Calculated properties

DFT (r2SCAN) gives Mg₂Ru₂SnGe (P4mm) a DOS at E_F with SOC of 0.35 per eV per atom.
r²SCAN+rVV10 predicts that CrTa₂SeS₅ (Cm) has a DOS at E_F with SOC of 0.37 per eV per atom.
DFT (r2SCAN) predicts that NiRhPt₂ (P4/mmm) has a DOS at E_F with SOC of 1.25 per eV per atom and an atomization energy per atom with SOC of 5.10 eV atom⁻¹.
DFT (r2SCAN) gives WRh2Pd4 (C2/m) a DOS at E_F with SOC of 0.69 per eV per atom.
DFT (r2SCAN) predicts that LaRh₂Sb₂ (P4/nmm) has a DOS at E_F with SOC of 0.59 per eV per atom.
DFT (r2SCAN) gives Mg₅Ir (C2/m) a DOS at E_F with SOC of 0.30 per eV per atom and an atomization energy per atom with SOC of 2.66 eV atom⁻¹.
DFT (r2SCAN) predicts that La₂Ag₃AuZn₄ (P4̄m2) has a DOS at E_F with SOC of 0.76 per eV per atom.
DFT (r2SCAN) predicts that Nb6Ir7Al16 (Fm-3m) has a DOS at E_F with SOC of 0.37 per eV per atom and an atomization energy per atom with SOC of 5.64 eV atom⁻¹.
DFT (r2SCAN) gives Ba₂AuSn (P4/mmm) a DOS at E_F with SOC of 0.60 per eV per atom.
DFT (r2SCAN) gives WCrAl₂ (P4mm) a DOS at E_F with SOC of 0.42 per eV per atom and an atomization energy per atom with SOC of 4.61 eV atom⁻¹.
DFT (r2SCAN) gives Mo₃FePtN (P2₁3) a DOS at E_F with SOC of 0.57 per eV per atom.
DFT (r2SCAN) predicts that Mg₂Au₆Ga (P4₂/mnm) has a DOS at E_F with SOC of 0.22 per eV per atom.